DFT results

LDA predicts that a Re(W) center (site 1 of 2) in W2MoCrC4 [Pmm2, orthorhombic] (25% Re doping) has a N(E) within ~0.4 eV of EF of 0.217 states/eV per atom.
r2SCAN+rVV10 gives a neutral In(Au) center (next to 3 Ag, 6 Au and 2 In) in Au3AgIn [P3m1, trigonal] (30-atom simulation cell) (remark: doubtful) a N(E) within ~0.4 eV of EF of 0.350 states/eV per atom.
r2SCAN+SOC gives orthorhombic tungsten ditelluride a N(E) within ~0.4 eV of EF of 0.248 states/eV per atom.
LDA predicts that an As(P) center in phosphorus [Cmce, orthorhombic] (1 in every 24 substituted) has a N(E) within ~0.4 eV of EF of 0.085 states/eV per atom.
PBE predicts that a P(C) center (site 2 of 5) in Ta2Si3C5 [Cm, monoclinic] (1 in every 15 substituted) has a N(E) within ~0.4 eV of EF of 0.232 states/eV per atom.
LDA gives a neutral Al vacancy in B2 NiAl [Pm-3m] (32-atom cell) a N(E) within ~0.4 eV of EF of 0.469 states/eV per atom.
LDA gives a neutral Nb(Cr) center in C15 NbCr2 (24-atom simulation cell) (remark: doubtful: the average over energy may be far from the value at the Fermi level itself, and can even change the other way) a N(E) within ~0.4 eV of EF of 0.987 states/eV per atom.
vdW-DF-cx predicts that a neutral Sn-on-Ge antisite in SnGe [P63mc] (36-atom cell) has a N(E) within ~0.4 eV of EF of 0.060 states/eV per atom.
SCAN predicts that HfTi5Cr2N8 [I4/mmm] (remark: not the ground state) has a N(E) within ~0.4 eV of EF of 0.501 states/eV per atom, a DOS spin polarization near EF of -0.90 % and a largest local magnetic moment (spin contribution) of 0.376 μB.
PBE+D3(BJ) predicts that an As(Se) center (next to 3 Mo) in TiMoSe4 [P-6m2, hexagonal] (1 in every 16 substituted) has a N(E) within ~0.4 eV of EF of 0.453 states/eV per atom.
r2SCAN gives a P(S) center in spinel tricobalt tetrasulfide (12.5% P doping) a N(E) within ~0.4 eV of EF of 0.662 states/eV per atom.
PBE gives a Sn(Al) center (10-fold site) in RuCuAl4 [R-3m, rhombohedral] (1 in every 16 substituted) a N(E) within ~0.4 eV of EF of 0.384 states/eV per atom.
PBE gives a neutral v(V) center (6-fold site) in Ta2VN3 [P3, trigonal] (36-atom simulation cell) a N(E) within ~0.4 eV of EF of 0.235 states/eV per atom.
PBE+U predicts that a neutral V(Ir) center in TiIrO4 [Cmmm, orthorhombic] (24-atom simulation cell) has a N(E) within ~0.4 eV of EF of 0.506 states/eV per atom.
LAK predicts that a Te(S) center in Ta5AuS [F-43m, cubic] (1 in every 4 substituted) has a N(E) within ~0.4 eV of EF of 0.478 states/eV per atom.
PBE gives a neutral W vacancy in WMoN2 [P63/mmc] (under +0.75% of biaxial strain in the (0001) plane (on the ordered crystal's own axes), 32-atom cell) a N(E) within ~0.4 eV of EF of 0.396 states/eV per atom.
PBEsol gives Pd substituting for Ag in Ag [Fm-3m] (12.5% Pd) (remark: doubtful) a N(E) within ~0.4 eV of EF of 0.267 states/eV per atom.
PBEsol gives ScCrC2 [P6_3/mmc, hexagonal] a N(E) within ~0.4 eV of EF of 0.468 states/eV per atom.
LDA predicts that an As(Ge) center in Si2CGe [P-4m2, tetragonal] (1 in every 8 substituted) has a N(E) within ~0.4 eV of EF of 0.128 states/eV per atom.
PBE gives Ga substituting for Li (site 2 of 2) in Li4BaNaSi2 [Pmm2] (12.5% Ga) a N(E) within ~0.4 eV of EF of 0.213 states/eV per atom.
r2SCAN+rVV10 gives a Sb(Ge) center (next to 4 Si) in ordered Si0.5Ge0.4Sn0.1 [R3m, rhombohedral] (8.33% Sb doping) a N(E) within ~0.4 eV of EF of 0.164 states/eV per atom.
PBEsol predicts that a Hf(Zr) center in ZrAlB4 [Pmmm, orthorhombic] (biaxially strained by +1% in the (001) plane ({10-10} in parent hexagonal indices), 1 out of 4 replaced) has a N(E) within ~0.4 eV of EF of 0.177 states/eV per atom.
TPSS predicts that a neutral Co(Zr) center in ZrCo2 [Fd-3m, cubic] (24-atom simulation cell) has a N(E) within ~0.4 eV of EF of 1.260 states/eV per atom, a DOS spin polarization near EF of -36.82 %, a M_tot per cell of 12.56 μB and a largest local magnetic moment (spin contribution) of 1.335 μB.
optB86b-vdW predicts that TiVCo2Si2 [Pmn2_1, orthorhombic] has a N(E) within ~0.4 eV of EF of 0.818 states/eV per atom.
LDA gives vanadium on the Ta site in TaNb2N3 [P-6m2, hexagonal] (1 in every 4 substituted) a N(E) within ~0.4 eV of EF of 0.126 states/eV per atom.
PBE gives a neutral O(i) center in Co3NiSi8 [I4/mmm, tetragonal] (24-atom simulation cell) a N(E) within ~0.4 eV of EF of 0.209 states/eV per atom.
PBE predicts that PtPdGe2 [Pmn2_1, orthorhombic] has a N(E) within ~0.4 eV of EF of 0.308 states/eV per atom.
r2SCAN gives a neutral Nb(Ta) center in HfTa2NbC4 [C2/m, monoclinic] (32-atom simulation cell) a N(E) within ~0.4 eV of EF of 0.291 states/eV per atom.
vdW-DF2 gives VSn2PtS8 [P2] (remark: doubtful: the cell's symmetry or starting geometry may have kept it from a lower structure) a N(E) within ~0.4 eV of EF of 0.364 states/eV per atom.
PBE predicts that a neutral V(Si) center in ditantalum silicide [I4/mcm, tetragonal] (24-atom simulation cell) has a N(E) within ~0.4 eV of EF of 0.696 states/eV per atom.
r2SCAN predicts that a 2D sheet of ordered Sn0.75Ge0.25TeSe has a N(E) within ~0.4 eV of EF of 0.364 states/eV per atom.
LDA predicts that a Ta(Hf) center (site 2 of 2) in Hf2ZrSe3Te3 [P3m1, trigonal] (1 in every 8 substituted) has a N(E) within ~0.4 eV of EF of 0.292 states/eV per atom.